[DFT-r2SCAN] tetragonal ScLaMg6 in P4/mmm, #123: density of electronic states g(E) within roughly 0.4 eV on either side of the Fermi level = 0.506 states/eV per atom
[DFT-r2SCAN] VHg2Ga in P4/mmm: density of electronic states g(E) within roughly 0.4 eV on either side of the Fermi level = 0.596 states/eV per atom, Voigt–Reuss–Hill shear modulus = 40.25 GPa, Young's modulus (Voigt–Reuss–Hill average) = 107.6 GPa, single-crystal elastic constant C11 = 166.5 GPa, single-crystal elastic constant C12 = 88.31 GPa, single-crystal elastic constant C13 = 83.62 GPa
[DFT-PBEsol] orthorhombic Sn2Al2Sr3 in Immm, #71, (100) face, film 8.9 angstroms in thickness: WF = 3.39 eV
[DFT-HSE06] cubic GaCuPdIr in F-43m, #216, point defect Cd(Ga), on 1 of 8 sublattice sites: density of electronic states g(E) within roughly 0.4 eV on either side of the Fermi level = 0.308 states/eV per atom
[DFT-PBEsol] tetragonal Ga3Rh4Hf in P4/mmm, #123, point defect Zn(Ga) (site 2 of 3), on 1 of 12 sublattice sites: energy of substitution = 0.12 eV
[DFT-r2SCAN] orthorhombic SnPb2S3 in Pmmn, #59, (110) face, film 11.7 angstroms in thickness: ionization potential = 4.72 eV
[DFT-PBEsol] tetragonal Cu3Ba2Se2O2 in I4/mmm, #139, (100) face, film 8.0 angstroms in thickness (remark: doubtful): density of electronic states g(E) within roughly 0.2 eV on either side of the Fermi level = 0.267 states/eV per atom
[r2SCAN+SOC] tetragonal Sn4Ag3MgBa2 in P-4m2, #115, point defect v(Ag)^0 (5-fold site), vs. pure elements, 30 atoms/cell (remark: doubtful: it includes the strain energy of another functional's geometry): formation energy = 0.81 eV
[DFT-HSE06] rhombohedral In4CdP4S in R3m, #160, point defect Ge(In) (site 4 of 4), on 1 of 16 sublattice sites (remark: doubtful): calculated widest DOS gap near the Fermi level EF = 0.774 eV, total spin magnetic moment of the cell = 0.250 Bohr magnetons, max. atomic spin moment ms = 0.037 Bohr magnetons
[r2SCAN+D3(BJ)-ATM] tetragonal In4AuPd in P4/mmm, #123, (101) face, film 3.7 angstroms in thickness (remark: doubtful): density of electronic states g(E) within roughly 0.2 eV on either side of the Fermi level = 0.491 states/eV per atom
[DFT-PBEsol] Fe4Pt3Ni5 in P4/mmm, neutral Pt vacancy (next to 8 Fe and 4 Ni), 48-atom cell, from the pure elements: formation energy = 2.94 eV
[r2SCAN+SOC] tetragonal Zn2Ir4TiHf in P4/mmm, #123 (remark: doubtful): density of electronic states g(E) within roughly 0.4 eV on either side of the Fermi level = 0.191 states/eV per atom